DFT results

* Si-Si bond rupture of SiH(OH)-Si under attack by water (with help from H3PO4) in aqueous solution, on an edge of a ten-atom cage of silicon with H caps, as on a (100) face (cluster model), 3 additional explicit H₂O, etchant at 1 mol L⁻¹, alternative pathway (direct, no adduct) rather than the lowest found: ωB97M-V/C-PCM//B3LYP-D4 (remark: this method missed its lab check) Gibbs free energy barrier at 25 °C (largest rise from the reactants or any preceding minimum) 112.0 kJ/mol